Calculated properties

According to SCAN, lithium mercury oxide (Li6HgO4) [P42/nmc] has a harmonic mean of the directional hole effective masses of 2.411 m_e. At the PBEsol level, orthorhombic SrZrO3 [Pnma] (uniaxial [010] strain of -1%) (remark: doubtful) shows a harmonic mean of the directional hole effective masses of 3.192 m_e. At the r2SCAN level, Pb2SiSe4 [P21/c] (-1.5% biaxial strain in the (001) plane) shows a harmonic mean of the directional hole effective masses of 0.418 m_e. At the LAK level, n = 2 Ruddlesden–Popper Sr3Ti2O7 shows a harmonic mean of the directional hole effective masses of 1.441 m_e. At the PBEsol level, ScGaSi2O7 [C2] shows a harmonic mean of the directional hole effective masses of 2.093 m_e. According to PBEsol, HgZnSSe [R3m] (remark: doubtful: the gap is so narrow that the bands may be inverted) has a harmonic mean of the directional hole effective masses of 0.078 m_e. According to r2SCAN, tetragonal perovskite KNbO3 (uniaxially strained by -2.25% along [110], zero transverse strain) (remark: doubtful) has a harmonic mean of the directional hole effective masses of 1.469 m_e. According to SCAN, SnGe4SeTe4 [Cm] ((100) in-plane biaxial strain of -2%) (remark: doubtful: the gap is so narrow that the bands may be inverted) has a harmonic mean of the directional hole effective masses of 0.155 m_e. At the PBEsol level, a free-standing 2D crystal of GeS2 shows a harmonic mean of the directional hole effective masses of 0.665 m_e. According to PBEsol+D3(BJ), InGaAlP3 [Cm] has a harmonic mean of the directional hole effective masses of 0.260 m_e. According to PBEsol, corundum-type Mg4Ta2O9 (remark: doubtful) has a harmonic mean of the directional hole effective masses of 2.724 m_e. At the PBEsol level, ordered Mg0.25Zn0.75O [Pmm2] (uniaxial [100] strain of +0.8%) (remark: doubtful) shows a harmonic mean of the directional hole effective masses of 0.602 m_e.